DFT results

With hybrid DFT (HSE06), we obtain for Tl$_5$AuI$_4$ (P4/m, No. 83) a calculated band gap of 1.19 eV. Calculations on Na$_5$Li(O$_2$)$_3$ (P$\bar{6}$2m, No. 189) with hybrid DFT (HSE06) yield a calculated band gap of 3.51 eV. With hybrid DFT (HSE06), we obtain for LiLuO$_2$ (R$\bar{3}$m, No. 166) a calculated band gap of 6.07 eV. With DFT (r2SCAN), we obtain for Ba(BF4)2 (P422) a calculated band gap of 7.94 eV.